Calculated properties

| compound | space group | method | result |
|---|---|---|---|
| Ru<sub>2</sub>VO<sub>5</sub> | I4<sub>1</sub>/amd | r2SCAN+U | volume 12 Å³ per atom |
| FeSnSe<sub>3</sub> | P-1 | r2SCAN+rVV10 | largest atomic moment 3.27 μB; magnetisation 0.00 T; lead of parallel spins over the best other order -159 meV per magnetic atom |